Relaxed structures from a DFT study of a Ga vacancy near the interface of SiO2 on GaN(1-100)

They can include metastable forms and reference structures, such as a clean host or a free molecule. Learned potentials proposed many of the starting structures, and made any amorphous part.

A periodic cell (Ga79H4N80O70Si35, charge +1, net moment 2 μB), relaxed in r2SCAN:
268
Lattice="12.7344 0 0 0 10.3688 0 -0.7418 0.9081 25.2844" pbc="T T T"
N 10.935 5.439 0.34
Ga 1.405 2.755 0.65
N 7.744 4.545 0.649
N 1.411 4.697 0.644
N 4.564 4.793 0.621
Ga 1.416 8.014 0.576
N 10.851 9.691 0.581
N 1.494 9.989 0.552
Ga 7.671 2.633 0.782
Ga 4.582 2.843 0.787
Ga 7.675 7.937 0.794
Ga 4.54 8.018 0.819
N 4.635 9.973 0.811
Ga 10.921 7.639 0.935
N 7.7 9.915 0.924
O 10.352 2.765 1.235
Ga 12.511 0.128 1.428
Ga 9.367 5.289 1.515
Ga 12.527 5.391 1.451
Ga 2.966 5.439 1.596
Ga 6.164 5.367 1.646
N 12.646 7.354 1.643
Ga 2.987 0.239 1.679
N 9.378 2.04 1.731
N 12.681 2.023 1.659
N 2.993 2.188 1.661
N 6.105 7.303 1.738
N 2.912 7.38 1.67
Ga 9.398 10.402 1.672
Ga 6.147 0.215 1.842
N 6.139 2.157 1.791
N 9.235 7.262 1.753
N 12.493 4.739 3.319
Ga 12.495 2.781 3.41
N 9.336 4.719 3.4
N 2.961 4.767 3.425
N 12.509 9.927 3.353
Ga 2.954 2.812 3.49
N 6.146 4.751 3.481
Ga 2.927 7.985 3.506
Ga 12.552 7.981 3.473
N 2.954 9.943 3.484
N 9.348 9.893 3.518
Ga 6.141 2.809 3.581
Ga 9.323 2.815 3.637
Ga 9.31 7.935 3.554
Ga 6.127 7.953 3.563
N 6.136 9.905 3.61
Ga 1.343 5.384 4.338
Ga 10.945 5.379 4.338
Ga 1.338 0.217 4.357
Ga 10.959 0.18 4.377
N 10.938 2.141 4.393
N 1.349 2.172 4.379
N 4.533 2.164 4.434
Ga 4.534 5.401 4.401
Ga 7.75 5.387 4.391
N 1.359 7.334 4.434
N 4.513 7.345 4.441
N 10.952 7.326 4.397
Ga 4.523 0.209 4.458
Ga 7.757 0.175 4.456
N 7.742 2.135 4.453
N 7.725 7.324 4.467
Ga 1.356 2.803 6.221
Ga 10.934 2.796 6.245
N 7.75 4.747 6.226
N 10.928 4.75 6.186
N 1.353 4.757 6.185
N 4.549 4.759 6.231
N 1.357 9.941 6.199
N 10.941 9.929 6.215
Ga 4.541 2.807 6.264
Ga 7.744 2.797 6.294
Ga 1.367 7.986 6.267
Ga 4.527 7.983 6.284
Ga 7.736 7.975 6.298
Ga 10.95 7.973 6.25
N 4.533 9.934 6.269
N 7.748 9.926 6.276
N 2.943 2.164 7.139
N 12.51 2.158 7.148
Ga 2.94 5.401 7.139
Ga 12.51 5.396 7.146
N 6.144 2.162 7.163
N 9.345 2.16 7.175
Ga 6.15 5.395 7.156
Ga 9.347 5.389 7.153
N -0.207 7.347 7.207
N 6.126 7.344 7.184
N 9.357 7.34 7.162
N 2.941 7.352 7.214
Ga 2.935 10.579 7.162
Ga 6.135 10.574 7.167
Ga 9.355 10.572 7.16
Ga 12.521 10.572 7.156
Ga -0.234 2.81 8.981
Ga 2.95 2.811 8.968
Ga 6.151 2.815 8.999
Ga 9.332 2.809 9.024
N -0.229 4.766 8.983
N 2.944 4.768 8.967
N 6.158 4.766 8.991
N 9.343 4.758 8.99
Ga 6.128 7.99 9.024
Ga 9.363 7.99 8.997
N -0.214 9.94 8.984
N 2.945 9.945 8.987
N 6.134 9.94 8.984
N 9.344 9.945 8.986
Ga -0.187 7.992 9.064
Ga 2.945 8.001 9.07
N 1.358 2.155 9.856
N 4.553 2.162 9.866
N 7.73 2.189 9.95
N 10.923 2.177 9.935
Ga 1.362 5.433 9.91
Ga 4.544 5.418 9.88
Ga 7.758 5.383 9.935
Ga 10.923 5.391 9.946
N 7.755 7.336 9.863
Ga 1.369 10.56 9.935
Ga 4.538 10.572 9.912
Ga 7.728 10.602 9.875
Ga 10.937 10.587 9.907
N 10.946 7.344 9.95
N 4.537 7.368 9.99
N 1.39 7.377 10.082
Ga 1.365 2.855 11.637
Ga 7.766 8.02 11.648
Ga 4.54 2.83 11.668
N 1.354 4.818 11.718
N 4.548 4.787 11.68
N 4.522 9.943 11.73
N 10.94 9.938 11.718
N 7.713 9.964 11.671
Ga 7.702 2.818 11.818
Ga 10.929 2.834 11.775
N 7.777 4.76 11.794
N 10.901 4.78 11.793
Ga 10.954 7.991 11.773
N 1.377 9.917 11.754
Ga 4.566 8.009 11.857
Ga 1.407 7.999 12.022
N 2.937 2.212 12.518
N -0.179 2.134 12.608
N 9.328 2.133 12.64
N 6.245 7.322 12.616
N 9.318 7.414 12.645
Ga 9.318 10.568 12.592
N 6.08 2.128 12.725
Ga -0.223 5.36 12.749
Ga 2.974 5.401 12.67
Ga 6.136 5.368 12.651
Ga -0.212 10.538 12.684
Ga 6.126 10.534 12.667
Ga 2.949 10.601 12.719
Ga 9.338 5.436 12.791
N -0.247 7.315 12.909
N 3.095 7.362 13.118
H 9.361 2.402 13.626
Si 0.018 2.751 14.24
Si 2.874 2.845 14.165
O -0.188 4.335 14.249
O 2.864 4.433 14.169
O 5.957 4.405 14.179
O 6.1 9.531 14.192
O 9.16 9.763 14.189
H 2.865 10.261 14.193
Si 5.736 2.831 14.329
Si 6.376 7.958 14.263
Si 9.22 8.168 14.258
O -0.239 9.622 14.264
Si 12.152 8.08 14.512
O 9.501 5.072 14.567
O 1.486 2.27 14.771
O 4.255 2.331 14.819
Si 3.634 7.501 14.9
O 7.833 7.586 14.894
O 10.611 7.748 14.944
O 5.208 7.084 14.96
O 11.601 1.957 15.057
O 6.66 2.181 15.449
O 3.697 8.945 15.691
O 0.192 7.416 15.755
O 2.852 6.477 15.867
Si 9.366 4.795 16.143
O 7.888 4.24 16.458
Si 11.377 2.392 16.595
O 10.4 3.647 16.624
Si 7.295 2.796 16.793
O 8.357 1.643 17.085
O 0.082 2.82 17.181
O 9.596 5.982 17.218
Si 3.908 9.223 17.291
Si 0.132 7.649 17.369
O 10.834 1.175 17.511
Si 2.798 6.471 17.498
O 0.458 9.223 17.563
O 2.83 10.377 17.667
O 1.254 6.634 17.959
O 3.612 7.784 17.989
O 5.303 9.669 18.019
O 6.364 3.006 18.078
Si 9.383 1.255 18.227
O 3.483 5.176 18.174
O 11.493 7.396 18.157
Si 1.46 10.082 18.48
Si 10.118 6.668 18.574
Si 0.46 2.614 18.735
O 8.954 10.214 18.803
O 0.802 1.067 19.024
O 1.698 3.533 19.053
O 8.958 7.669 19.08
O 4.19 2.84 19.339
Si 3.157 4.066 19.314
O 9.401 2.428 19.364
Si 5.771 2.598 19.508
O 11.98 3.154 19.645
Si 5.632 9.89 19.617
O 1.832 9.131 19.717
Si 8.552 9.037 19.803
O 6.056 1.06 19.858
O 10.419 5.752 19.903
O 6.95 9.038 20.077
Si 10.664 2.604 20.375
O 4.322 9.587 20.552
O 6.41 3.46 20.734
O 11.05 1.073 20.752
O 3.178 4.667 20.806
O 3.323 7.236 20.847
Si 2.925 8.787 20.832
O 9.481 9.271 21.14
O 8.178 5.391 21.19
Si 9.796 5.263 21.315
O 5.497 5.855 21.3
O 10.236 3.696 21.51
Si 3.881 5.905 21.517
Si 6.712 4.807 21.556
Si 10.809 10.102 21.595
O 12.067 9.068 21.691
O 2.071 9.05 22.186
O 10.333 6.133 22.646
Si 0.574 9.268 22.755
O 3.417 5.81 23.084
O 10.555 10.765 23.065
O 0.366 10.856 23.083
O 6.747 4.621 23.189
O 2.681 0.918 23.815
O 8.129 10.531 23.821
O 8.17 6.726 23.852
O 5.476 11.036 23.885
Si 9.765 6.821 24.012
O 5.582 6.759 24.121
O 0.369 8.407 24.122
Si 1.136 1.273 24.23
Si 6.888 5.851 24.221
O 9.947 8.521 24.217
Si 9.652 10.193 24.209
O 0.807 2.832 24.329
Si 3.994 6.591 24.36
Si 6.939 0.993 24.537
Si 4.083 1.275 24.494
O 4.227 2.869 24.548
O 3.438 8.073 24.535
O 7.33 2.541 24.616
H 6.882 8.592 24.59
H 0.693 5.936 24.96

A periodic cell (Ga79H4N80O70Si35, charge -1), relaxed in r2SCAN:
268
Lattice="12.7344 0 0 0 10.3688 0 -0.7418 0.9081 25.2844" pbc="T T T"
N 10.997 5.507 0.296
N 7.683 4.527 0.638
N 4.576 4.784 0.616
Ga 1.409 8.008 0.598
N 10.847 9.672 0.589
N 1.511 9.964 0.554
Ga 1.374 2.706 0.706
N 1.434 4.669 0.661
Ga 7.705 2.591 0.794
Ga 4.598 2.823 0.788
Ga 7.731 7.904 0.827
Ga 4.552 8.007 0.829
N 4.638 9.957 0.824
Ga 10.904 7.58 0.942
N 7.72 9.896 0.932
O 10.099 3.136 1.137
Ga 12.522 0.182 1.445
Ga 12.547 5.365 1.444
Ga 9.465 4.981 1.474
Ga 9.425 0.173 1.643
Ga 2.977 5.417 1.595
Ga 6.188 5.352 1.648
Ga 2.989 0.243 1.686
N -0.048 2.01 1.659
N 3.027 2.181 1.672
N 6.113 7.291 1.744
N 12.653 7.339 1.656
N 2.922 7.362 1.675
Ga 6.166 0.205 1.838
N 6.126 2.14 1.793
N 9.261 2.127 1.817
N 9.248 7.166 1.769
Ga 12.488 2.746 3.345
N 12.498 4.73 3.328
N 2.969 4.757 3.436
N 12.513 9.905 3.379
Ga 2.954 2.795 3.489
N 6.152 4.74 3.492
N 9.334 4.694 3.466
Ga 9.32 7.929 3.513
Ga 2.929 7.975 3.503
Ga 12.551 7.972 3.472
N 2.957 9.933 3.495
N 9.352 9.901 3.497
Ga 6.158 2.791 3.575
Ga 9.338 2.763 3.604
Ga 6.138 7.943 3.559
N 6.141 9.894 3.616
Ga 1.331 0.228 4.345
Ga 1.338 5.368 4.327
Ga 10.937 5.362 4.326
Ga 4.53 0.206 4.448
Ga 7.771 0.175 4.443
Ga 10.96 0.179 4.364
N 10.961 2.128 4.426
N 1.36 2.173 4.405
N 4.541 2.158 4.449
Ga 4.543 5.389 4.393
Ga 7.772 5.375 4.382
N 1.367 7.321 4.444
N 4.518 7.336 4.449
N 10.954 7.317 4.408
N 7.733 2.123 4.495
N 7.734 7.321 4.472
Ga 1.361 2.799 6.214
Ga 10.945 2.794 6.23
N 7.748 4.749 6.247
N 10.937 4.75 6.207
N 1.358 4.756 6.199
N 4.552 4.757 6.244
Ga 10.951 7.97 6.235
N 1.362 9.939 6.209
N 10.942 9.923 6.228
Ga 4.548 2.803 6.26
Ga 7.746 2.796 6.288
Ga 1.37 7.985 6.256
Ga 4.533 7.982 6.274
Ga 7.744 7.972 6.282
N 4.538 9.933 6.276
N 7.753 9.922 6.284
Ga 2.943 5.401 7.131
Ga 9.352 5.385 7.143
Ga 12.514 5.396 7.14
Ga 9.358 10.575 7.149
Ga 12.522 10.573 7.144
N 2.951 2.166 7.157
N 6.145 2.162 7.186
N 9.351 2.162 7.19
N 12.517 2.158 7.167
Ga 6.154 5.396 7.15
N -0.202 7.348 7.215
N 6.13 7.346 7.192
N 9.36 7.338 7.171
N 2.946 7.353 7.222
Ga 2.937 10.582 7.151
Ga 6.143 10.576 7.156
Ga -0.23 2.814 8.976
Ga 2.955 2.816 8.964
Ga 6.153 2.819 8.997
Ga 9.336 2.813 9.016
N -0.224 4.771 8.996
N 2.947 4.773 8.977
N 6.158 4.772 9.004
N 9.346 4.762 9.001
Ga 6.131 7.996 9.013
Ga 9.365 7.995 8.985
N -0.211 9.944 8.992
N 2.949 9.95 8.994
N 6.136 9.944 8.991
N 9.345 9.95 8.994
Ga -0.186 7.996 9.052
Ga 2.949 8.005 9.06
N 1.363 2.161 9.867
N 4.555 2.168 9.879
N 10.926 2.183 9.945
Ga 1.365 5.437 9.906
Ga 4.546 5.425 9.876
Ga 7.76 5.389 9.927
Ga 10.926 5.396 9.939
N 7.757 7.342 9.868
Ga 1.371 10.566 9.926
Ga 4.542 10.578 9.905
Ga 7.731 10.609 9.869
Ga 10.939 10.593 9.899
N 7.733 2.195 9.96
N 10.948 7.349 9.954
N 4.54 7.374 9.997
N 1.394 7.382 10.088
Ga 1.367 2.863 11.634
Ga 7.767 8.029 11.643
Ga 4.539 2.84 11.665
N 1.356 4.826 11.725
N 4.548 4.797 11.687
N 10.942 9.946 11.722
N 4.524 9.952 11.735
N 7.714 9.973 11.676
Ga 7.705 2.825 11.813
Ga 10.93 2.841 11.77
N 7.777 4.768 11.799
N 10.902 4.788 11.798
Ga 4.568 8.017 11.849
Ga 10.954 8 11.763
N 1.379 9.925 11.757
Ga 1.406 8.006 12.006
N 2.938 2.222 12.526
N -0.177 2.143 12.614
N 9.329 2.142 12.646
Ga 6.138 5.376 12.647
N 6.247 7.332 12.621
N 9.319 7.423 12.648
Ga 9.32 10.577 12.588
N 6.079 2.138 12.73
Ga -0.222 5.366 12.745
Ga 2.975 5.408 12.668
Ga -0.209 10.544 12.679
Ga 6.127 10.544 12.663
Ga 2.95 10.609 12.716
Ga 9.338 5.444 12.784
N -0.246 7.322 12.907
N 3.1 7.37 13.122
H 9.363 2.411 13.632
Si 0.017 2.761 14.24
Si 2.874 2.854 14.167
O 2.863 4.443 14.173
O 5.954 4.418 14.183
O 6.104 9.544 14.197
O 9.167 9.774 14.191
H 2.864 10.281 14.193
Si 5.734 2.844 14.325
O -0.192 4.345 14.254
Si 6.379 7.971 14.262
Si 9.224 8.178 14.254
O -0.237 9.63 14.266
Si 12.154 8.085 14.503
O 9.482 5.078 14.566
O 1.485 2.285 14.781
O 4.256 2.347 14.828
Si 3.636 7.506 14.893
O 7.836 7.601 14.898
O 10.614 7.757 14.944
O 5.214 7.1 14.97
O 11.598 1.965 15.056
O 6.663 2.195 15.443
O 0.195 7.413 15.745
O 3.688 8.948 15.69
O 2.859 6.478 15.863
Si 9.354 4.805 16.14
O 7.876 4.256 16.472
Si 11.362 2.396 16.592
O 10.385 3.652 16.617
Si 7.278 2.811 16.796
O 8.338 1.661 17.101
O 0.061 2.819 17.188
O 9.591 5.997 17.207
Si 3.905 9.221 17.29
Si 0.134 7.644 17.358
O 10.813 1.174 17.497
Si 2.801 6.467 17.493
O 0.466 9.216 17.55
O 2.829 10.377 17.668
O 1.254 6.625 17.947
O 3.611 7.78 17.984
O 5.302 9.663 18.01
O 6.32 3.019 18.06
O 11.494 7.394 18.143
Si 9.373 1.27 18.235
O 3.482 5.17 18.168
Si 1.459 10.071 18.482
Si 10.114 6.677 18.568
Si 0.453 2.601 18.738
O 8.931 10.233 18.807
O 0.785 1.05 19.016
O 1.714 3.5 19.014
O 8.962 7.692 19.062
Si 3.145 4.078 19.327
O 9.411 2.452 19.354
O 4.197 2.87 19.399
Si 5.779 2.609 19.516
Si 5.628 9.894 19.612
O 11.991 3.151 19.661
O 1.837 9.113 19.705
O 6.062 1.063 19.825
Si 8.55 9.048 19.81
O 10.41 5.752 19.882
O 6.942 9.037 20.07
Si 10.661 2.614 20.388
O 4.309 9.616 20.536
O 11.028 1.078 20.75
O 6.465 3.442 20.722
O 3.092 4.714 20.797
Si 2.923 8.797 20.844
O 3.361 7.26 20.855
O 9.478 9.28 21.135
O 8.168 5.407 21.156
Si 9.785 5.285 21.311
O 5.467 5.795 21.255
O 10.229 3.716 21.502
Si 3.864 5.906 21.53
Si 6.718 4.799 21.558
Si 10.796 10.117 21.625
O 12.059 9.088 21.696
O 2.053 9.057 22.175
O 10.332 6.169 22.603
Si 0.563 9.282 22.776
O 3.4 5.812 23.085
O 10.532 10.792 23.073
O 0.364 10.87 23.088
O 6.749 4.616 23.171
O 2.687 0.868 23.81
O 8.182 6.676 23.838
O 8.12 10.519 23.812
O 5.46 10.979 23.89
Si 9.773 6.844 23.996
O 5.579 6.745 24.053
O 0.373 8.409 24.124
Si 6.882 5.834 24.235
O 9.931 8.534 24.152
Si 9.642 10.195 24.234
Si 1.153 1.26 24.253
O 0.869 2.823 24.352
Si 4.004 6.584 24.369
Si 6.923 0.963 24.546
Si 4.081 1.242 24.505
O 4.205 2.838 24.538
O 3.451 8.068 24.534
O 7.251 2.519 24.575
H 6.894 8.555 24.621
H 0.717 5.886 24.971

A periodic cell (Ga79H4N80O70Si35, charge +3), relaxed in r2SCAN:
268
Lattice="12.7344 0 0 0 10.3688 0 -0.7418 0.9081 25.2844" pbc="T T T"
N 11.741 2.199 0.193
Ga 1.877 2.969 0.329
N 10.922 5.408 0.368
Ga 1.486 7.975 0.521
N 1.476 10.013 0.535
N 1.446 4.786 0.576
N 4.57 4.803 0.63
N 10.775 9.664 0.566
N 7.749 4.524 0.659
Ga 7.797 2.605 0.815
Ga 4.716 2.867 0.814
Ga 7.665 7.947 0.775
Ga 4.572 8.043 0.809
N 4.627 10.002 0.803
Ga 10.86 7.579 0.914
N 7.684 9.911 0.9
Ga 12.527 5.417 1.442
Ga 12.48 10.022 1.381
Ga 9.317 5.315 1.542
N 3.005 2.227 1.629
Ga 3.026 5.501 1.619
N 12.636 7.427 1.611
Ga 9.338 0.103 1.68
Ga 2.99 0.258 1.669
Ga 6.186 5.381 1.651
N 6.107 7.316 1.738
N 2.928 7.423 1.672
Ga 6.157 0.222 1.838
O 9.277 2.007 1.843
N 6.199 2.161 1.79
N 9.204 7.263 1.764
N 12.508 4.785 3.309
N 12.507 9.977 3.308
N 9.345 4.711 3.394
N 2.968 4.803 3.417
Ga 2.979 2.862 3.483
N 6.153 4.763 3.478
Ga 2.946 8.028 3.516
Ga 12.545 7.978 3.495
N 9.347 9.918 3.509
N 2.955 9.986 3.467
Ga 6.171 2.82 3.591
Ga 9.324 2.786 3.56
Ga 6.137 7.97 3.57
Ga 9.294 7.966 3.557
N 6.141 9.922 3.603
Ga 12.503 2.951 3.773
Ga 1.351 0.229 4.358
Ga 10.943 0.189 4.381
N 1.37 2.191 4.352
N 4.534 2.189 4.412
N 10.938 2.152 4.394
Ga 1.39 5.445 4.365
Ga 4.56 5.426 4.416
Ga 7.754 5.392 4.408
Ga 10.899 5.418 4.356
N 1.366 7.379 4.427
N 4.515 7.369 4.436
N 10.948 7.355 4.389
Ga 4.538 0.233 4.463
Ga 7.755 0.203 4.471
N 7.758 2.156 4.468
N 7.729 7.333 4.469
N 1.356 4.774 6.176
N 4.552 4.775 6.228
N 7.755 4.761 6.23
N 10.932 4.765 6.179
N 10.947 9.947 6.203
N 1.353 9.968 6.182
Ga 1.381 2.827 6.28
Ga 4.554 2.825 6.269
Ga 7.745 2.813 6.303
Ga 10.906 2.818 6.303
Ga 1.369 8.012 6.29
Ga 4.534 8.002 6.297
Ga 7.736 7.987 6.311
Ga 10.948 7.993 6.273
N 7.749 9.937 6.275
N 4.534 9.953 6.26
N 2.957 2.175 7.137
N 12.513 2.178 7.139
N 6.144 2.174 7.162
N 9.338 2.166 7.187
Ga 2.954 5.421 7.158
Ga 6.155 5.409 7.175
Ga 9.341 5.406 7.175
Ga 12.51 5.417 7.163
N -0.205 7.364 7.202
N 2.942 7.37 7.209
N 6.127 7.356 7.185
N 9.36 7.354 7.163
Ga 2.943 10.589 7.173
Ga 6.138 10.587 7.181
Ga 9.349 10.578 7.175
Ga 12.52 10.588 7.169
Ga -0.233 2.821 9.005
Ga 2.958 2.821 8.991
Ga 6.152 2.823 9.013
N -0.228 4.775 8.98
N 2.945 4.776 8.965
N 6.159 4.773 8.993
N 9.346 4.765 8.993
Ga 6.128 7.998 9.04
Ga 9.364 7.998 9.017
N 6.134 9.947 8.985
N -0.213 9.95 8.98
N 2.944 9.954 8.983
N 9.346 9.952 8.987
Ga 9.328 2.818 9.053
Ga -0.185 8.002 9.085
Ga 2.947 8.01 9.089
N 1.361 2.162 9.855
N 4.554 2.166 9.868
N 10.925 2.183 9.937
Ga 1.363 5.441 9.924
Ga 4.547 5.426 9.896
N 7.756 7.341 9.865
Ga 1.37 10.566 9.95
Ga 4.54 10.576 9.926
Ga 7.727 10.607 9.89
Ga 10.938 10.592 9.923
N 7.728 2.193 9.954
Ga 7.758 5.389 9.953
Ga 10.924 5.398 9.963
N 4.538 7.374 9.992
N 10.948 7.35 9.953
N 1.391 7.384 10.082
Ga 4.541 2.832 11.682
Ga 1.366 2.857 11.65
N 1.353 4.819 11.72
N 4.547 4.788 11.685
Ga 7.766 8.021 11.663
N 4.521 9.944 11.733
N 10.941 9.939 11.723
N 7.714 9.965 11.677
Ga 7.7 2.82 11.836
Ga 10.93 2.837 11.793
N 7.776 4.761 11.798
N 10.902 4.782 11.797
Ga 10.956 7.993 11.79
N 1.376 9.919 11.758
Ga 4.565 8.011 11.875
Ga 1.409 8.003 12.048
N 2.937 2.212 12.521
N -0.178 2.134 12.61
N 9.328 2.133 12.645
N 6.243 7.321 12.619
Ga 9.319 10.569 12.606
N 6.078 2.127 12.727
Ga 2.974 5.401 12.681
Ga 6.136 5.369 12.664
N 9.318 7.413 12.651
Ga -0.211 10.539 12.698
Ga 6.126 10.535 12.68
Ga 2.949 10.603 12.731
Ga -0.222 5.361 12.762
Ga 9.337 5.436 12.805
N -0.247 7.314 12.915
N 3.091 7.361 13.123
H 9.362 2.403 13.632
Si 0.017 2.748 14.248
Si 2.873 2.843 14.175
O 2.859 4.431 14.174
O 5.957 4.401 14.184
O 6.095 9.527 14.197
O 9.159 9.761 14.197
H 2.863 10.251 14.201
Si 5.735 2.828 14.337
O -0.19 4.332 14.253
Si 6.373 7.955 14.273
Si 9.219 8.165 14.269
O -0.235 9.617 14.27
Si 12.151 8.076 14.526
O 9.491 5.052 14.57
O 1.485 2.263 14.773
O 4.255 2.328 14.822
Si 3.632 7.493 14.916
O 7.831 7.58 14.898
O 10.61 7.741 14.949
O 5.205 7.075 14.96
O 11.597 1.947 15.052
O 6.664 2.164 15.442
O 3.693 8.939 15.698
O 0.19 7.406 15.766
O 2.854 6.467 15.883
Si 9.358 4.773 16.148
O 7.883 4.216 16.471
Si 11.372 2.374 16.594
O 10.391 3.625 16.628
Si 7.29 2.77 16.795
O 8.342 1.607 17.089
O 0.077 2.805 17.178
O 9.593 5.965 17.218
Si 3.901 9.219 17.298
Si 0.126 7.637 17.38
O 10.832 1.154 17.508
Si 2.794 6.466 17.514
O 0.444 9.213 17.573
O 2.821 10.37 17.675
O 1.25 6.626 17.974
O 3.603 7.784 18.005
O 5.296 9.667 18.022
O 6.35 2.975 18.076
Si 9.379 1.223 18.218
O 3.482 5.177 18.204
O 11.487 7.378 18.173
Si 1.447 10.077 18.48
Si 10.113 6.645 18.574
Si 0.454 2.605 18.731
O 8.972 10.178 18.806
O 0.795 1.06 19.033
O 1.683 3.533 19.064
O 8.948 7.631 19.1
O 4.175 2.82 19.344
Si 3.147 4.05 19.32
O 9.39 2.389 19.365
Si 5.756 2.576 19.504
O 11.97 3.139 19.643
Si 5.628 9.878 19.617
O 1.813 9.13 19.729
Si 8.541 9.008 19.798
O 6.044 1.045 19.881
O 10.409 5.722 19.907
O 6.942 9.022 20.08
Si 10.656 2.578 20.36
O 4.322 9.559 20.56
O 6.392 3.45 20.731
O 11.055 1.053 20.764
O 3.175 4.632 20.829
Si 2.922 8.77 20.816
O 3.292 7.212 20.858
O 8.17 5.37 21.231
O 9.461 9.246 21.153
Si 9.787 5.222 21.306
O 5.487 5.852 21.325
O 10.228 3.659 21.513
Si 3.868 5.886 21.514
Si 6.694 4.788 21.556
Si 10.794 10.074 21.574
O 12.051 9.032 21.682
O 2.075 9.038 22.189
O 10.343 6.079 22.664
Si 0.569 9.236 22.713
O 3.406 5.803 23.099
O 10.555 10.72 23.07
O 0.341 10.825 23.072
O 6.708 4.593 23.201
O 2.663 0.911 23.817
O 8.097 10.503 23.793
O 8.166 6.685 23.872
O 5.462 11.089 23.874
Si 9.756 6.774 24
O 5.587 6.761 24.15
O 0.368 8.379 24.102
Si 1.12 1.248 24.187
Si 6.874 5.819 24.222
O 9.93 8.477 24.226
Si 9.611 10.146 24.172
O 0.764 2.824 24.252
Si 3.999 6.599 24.352
Si 6.937 1.004 24.515
Si 4.068 1.301 24.482
O 4.127 2.903 24.536
O 7.384 2.532 24.619
N 10.383 3.453 24.642
O 3.423 8.074 24.551
H 6.895 8.573 24.578
H 0.682 6.137 24.931
